{"formula": "monoclinic La3AgO6", "sg": "P2/m", "case": "conduction-band electrons", "xc": "r2SCAN + spin-orbit coupling", "S (600 K, doping 1e+18 cm⁻³) [μV K⁻¹]": -685, "S (600 K, doping 1e+19 cm⁻³) [μV K⁻¹]": -487, "S (600 K, doping 1e+20 cm⁻³) [μV K⁻¹]": -289, "S (600 K, doping 1e+21 cm⁻³) [μV K⁻¹]": -100}
{"formula": "orthorhombic SrSnS3", "sg": "Pnma", "case": "hole transport", "xc": "HSE06 + spin-orbit coupling", "S (600 K, doping 1e+18 cm⁻³) [μV K⁻¹]": 677, "S (600 K, doping 1e+19 cm⁻³) [μV K⁻¹]": 479, "S (600 K, doping 1e+20 cm⁻³) [μV K⁻¹]": 281, "S (600 K, doping 1e+21 cm⁻³) [μV K⁻¹]": 94}
{"formula": "monoclinic AgB4O6F", "sg": "C2", "case": "conduction-band electrons", "xc": "HSE06 + spin-orbit coupling", "S (600 K, doping 1e+18 cm⁻³) [μV K⁻¹]": -535, "S (600 K, doping 1e+19 cm⁻³) [μV K⁻¹]": -338, "S (600 K, doping 1e+20 cm⁻³) [μV K⁻¹]": -156, "S (600 K, doping 1e+21 cm⁻³) [μV K⁻¹]": -41}
{"formula": "InGa7N8", "sg": "Cm", "case": "holes", "xc": "HSE06 + spin-orbit coupling", "S (600 K, doping 1e+18 cm⁻³) [μV K⁻¹]": 713, "S (600 K, doping 1e+19 cm⁻³) [μV K⁻¹]": 515, "S (600 K, doping 1e+20 cm⁻³) [μV K⁻¹]": 320, "S (600 K, doping 1e+21 cm⁻³) [μV K⁻¹]": 143}
{"formula": "orthorhombic NbIrS4", "sg": "Pmn21", "case": "conduction-band electrons", "xc": "r2SCAN + spin-orbit coupling", "remark": "The undoped crystal's own electrons and holes change the coefficient by 10 μV/K or more up to 10¹⁸ per cm³ at 300 K, up to 10¹⁹ at 600 K and up to 10²⁰ at 900 K, and the second set's often at heavier doping and lower temperature too. Those values hang on the gap, and on giving electrons and holes the same relaxation time. r2SCAN usually makes a gap too narrow. HSE06 gives these bands a gap of 0.85 eV", "S (600 K, doping 1e+18 cm⁻³) [μV K⁻¹]": -166, "S (600 K, doping 1e+19 cm⁻³) [μV K⁻¹]": -288, "S (600 K, doping 1e+20 cm⁻³) [μV K⁻¹]": -293, "S (600 K, doping 1e+21 cm⁻³) [μV K⁻¹]": -110}
{"formula": "rhombohedral ordered LiTa0.25Nb0.75O3", "sg": "R3", "case": "hole transport", "xc": "r2SCAN + spin-orbit coupling", "S (600 K, doping 1e+18 cm⁻³) [μV K⁻¹]": 855, "S (600 K, doping 1e+19 cm⁻³) [μV K⁻¹]": 657, "S (600 K, doping 1e+20 cm⁻³) [μV K⁻¹]": 459, "S (600 K, doping 1e+21 cm⁻³) [μV K⁻¹]": 267}
{"formula": "ilmenite-type LiAsO3", "sg": "R-3", "case": "holes", "xc": "r2SCAN + spin-orbit coupling", "S (600 K, doping 1e+18 cm⁻³) [μV K⁻¹]": 876, "S (600 K, doping 1e+19 cm⁻³) [μV K⁻¹]": 678, "S (600 K, doping 1e+20 cm⁻³) [μV K⁻¹]": 480, "S (600 K, doping 1e+21 cm⁻³) [μV K⁻¹]": 282}
{"formula": "tetragonal La3WN5", "sg": "I4/mcm", "case": "conduction-band electrons", "xc": "r2SCAN + spin-orbit coupling", "remark": "The undoped crystal's own electrons and holes change the coefficient by 10 μV/K or more up to 10¹⁹ per cm³ at 900 K, and the second set's often at heavier doping and lower temperature too. Those values hang on the gap, and on giving electrons and holes the same relaxation time. r2SCAN usually makes a gap too narrow. HSE06 gives these bands a gap of 1.57 eV", "S (600 K, doping 1e+18 cm⁻³) [μV K⁻¹]": -731, "S (600 K, doping 1e+19 cm⁻³) [μV K⁻¹]": -534, "S (600 K, doping 1e+20 cm⁻³) [μV K⁻¹]": -337, "S (600 K, doping 1e+21 cm⁻³) [μV K⁻¹]": -146}